DFT results

## AgMgY₄ (space group P4/mmm, No. 123)
LDA results
formation energy: -0.12 eV/atom

## RuTa₃ (space group Pm-3n, No. 223)
TPSS results
remark: doubtful: it includes the strain energy of another functional's geometry
formation energy: -0.24 eV/atom

## Ca₃SrN₂F₂ (space group R-3m, No. 166)
r2SCAN results
formation energy: -2.19 eV/atom

## Mg₂BeO₃ (space group Imm2, No. 44)
PBEsol results
formation energy: -2.60 eV/atom

## WTiCN (space group I4₁md, No. 109)
vdW-DF2 results
formation energy: -0.62 eV/atom

## Al₃Ta₂Hf₂ (space group P6/mmm, No. 191)
HSE06 results
formation energy: -0.26 eV/atom

## La2AsTe (space group R-3m)
LDA results
formation energy: -1.64 eV/atom

## Ti3Mo2Ge3C8 (space group P3m1)
BEEF-vdW results
formation energy: 0.27 eV/atom

## SnInAg (space group Ima2, No. 46)
r2SCAN+rVV10 results
formation energy: 0.03 eV/atom

## Zn₂RbBO₃Cl₂ (space group R32, No. 155)
SevenNet-0 (machine-learned potential) results
formation energy: -1.90 eV/atom

## TaS₂H (space group R3m, No. 160)
r2SCAN+D3(BJ) results
formation energy: -1.07 eV/atom

## ScCsTe₂ (space group Ama2, No. 40)
LDA results
remark: doubtful: it includes the strain energy of another functional's geometry
formation energy: -1.10 eV/atom